Simulation summary

CaAuHg3 (I4mm, no. 107), constrained to the CaAuZn3 lattice | r2SCAN | lowest optical-branch frequency at the BZ center (negative for an imaginary mode) -30.15 1/cm
ordered Zn0.5Cd0.5Ga2O4 (C2/m, no. 12), sheared by +3.6% between the [001] and [010] axes | PBEsol | lowest optical-branch frequency at the BZ center (negative for an imaginary mode) 71.75 1/cm
Nb2MoRu4Cu (P4/mmm, no. 123) | MACE-MPA-0 (machine-learned potential) (remark: doubtful: it relaxed to a cell whose proportions differ from the given one's by over 8%) | lowest optical-branch frequency at the BZ center (negative for an imaginary mode) 92.47 1/cm
CsBrF2 (Pnnm, no. 58) | r2SCAN | lowest optical-branch frequency at the BZ center (negative for an imaginary mode) 25.14 1/cm | one-third of the trace of the high-frequency dielectric tensor 2.275 | n_avg (long-wavelength limit, mean over directions) 1.508
Al2B3P4As (R3m, no. 160) | PBEsol | lowest optical-branch frequency at the BZ center (negative for an imaginary mode) 71.40 1/cm
Al3BN2P2 (P-4m2, no. 115), (001) in-plane biaxial strain of +2.4%, no out-of-plane cell relaxation | optB88-vdW | lowest optical-branch frequency at the BZ center (negative for an imaginary mode) 178.8 1/cm
CS2 (Cmce, no. 64), at p = 1.5 GPa | rVV10 | lowest optical-branch frequency at the BZ center (negative for an imaginary mode) 55.39 1/cm
ordered AlAs0.8Sb0.2 (R3m, no. 160) | r2SCAN | lowest optical-branch frequency at the BZ center (negative for an imaginary mode) 47.35 1/cm
Gd3NiAg2 (P4/mmm, no. 123) | MACE-MPA-0 (machine-learned potential) | lowest optical-branch frequency at the BZ center (negative for an imaginary mode) 42.54 1/cm
chalcopyrite CdGeAs2, sheared by +2.4% between the [001] and [110] axes | PBEsol | lowest optical-branch frequency at the BZ center (negative for an imaginary mode) 41.24 1/cm
RhPd5 (P4/mmm, no. 123) | r2SCAN | lowest optical-branch frequency at the BZ center (negative for an imaginary mode) 68.43 1/cm
BaCa2SeO6 (R-3, no. 148) | PET-OMat-S (machine-learned potential) | lowest optical-branch frequency at the BZ center (negative for an imaginary mode) 104.0 1/cm